r²SCAN+rVV10 run on amorphous SiO2 with 4.1 Si-CH3 per nm², etch step (*O)2Si(CH3)2 + HCl(g) → (*O)SiCl(CH3)2 + *OH (HCl breaking the Si-O back bond), at the Si that starts bonded to O at 1.64, O at 1.65, C at 1.84 and C at 1.85 Å, whose 1.65 Å bond breaks, 1.45 nm² cell (remark: one patch of a glass that a learned potential made; one site of one small amorphous model; charges from the smooth valence density) finished: net charge of the gas-derived atoms at the transition state from Bader analysis = -0.06 e